Calculated properties

compound; symmetry; case; functional; remark; result; experiment
Ni3Sn4; R-3m; (10-11) surface, 10.5 Å film; LDA; doubtful: it includes the strain energy of another functional's geometry; γ_surf 1.17 J m-2; -
LiCaBi; Pnma, #62; (100) face, 3.8 Å film; r²SCAN+D3(BJ)-ATM; -; γ_surf 0.69 J m-2; -
YTiF6; Fm-3m, #225; -; PBEsol; without LO-TO splitting; highest-frequency Γ mode without LO–TO splitting 610 cm⁻¹; -
Sn4SeSTe2; Pm, #6; -; r2SCAN; -; "average distance between S and its 3 nearest neighbours 2.656 Å; average distance between Se and its 3 nearest neighbours 2.767 Å"; -
KNaTl2Cl8; I-4, #82; -; TM; -; cell volume per atom 27.5 Å³ per atom; -
orthorhombic barium orthosilicate; Pnma, #62; Si-site Cr, 1 in 4; r2SCAN; -; substitution energy 3.42 eV; -
CaMgSb2; Pmmn, #59; -; PET-OMAD-S (machine-learned potential); -; lowest optical phonon frequency at Γ (imaginary shown as negative) -54.57 cm⁻¹; -
Cd4HgSeTe4; Cm; (010) surface, 9.1 Å film; HLE16; -; E_vac − E_CBM 4.80 eV; -
CaC12; P6/mmm, #191; two-dimensional (2D) nanosheet, 3 layers; vdW-DF-C09; -; DOS near EF (about ±0.2 eV) 0.180 states/eV per atom; -
TiMoCoAl; F-43m, #216; -; r2SCAN; -; "DOS near EF (about ±0.4 eV) 0.588 states/eV per atom; electron spin polarization in an energy window around EF 10.71 %; max. atomic spin moment ms 1.839 Bohr magnetons"; -
V6CrGe; Pm-3, #200; -; r²SCAN-L; -; DOS near EF (about ±0.4 eV) 0.957 states/eV per atom; -
Ti2W; P21/m; -; PBEsol; -; formation energy 0.01 eV/atom; -
K2Pb2AsSb; P3m1, #156; (11-20) face, 4.4 Å film; HISS; -; ionisation energy 2.86 eV; -
Mg3PdAl; Pmmn, #59; -; HSE06; -; computed bandgap energy 0.00 eV; -
orpiment (As2S3); P21/c; Sb substituting for S (site 1 of 3), 1 in 24; PBEsol+D3(BJ)+SOC; -; "computed max. energy gap near EF 0.833 eV; computed energy gap between occupied and unoccupied states 0.223 eV"; undoped As2S3 (monoclinic, P21/c): band gap 2.5 eV
Sr2Cu; C2/m; (010) surface, 4.3 Å film; r²SCAN+D3(BJ)-ATM; -; computed bandgap energy 0.00 eV; -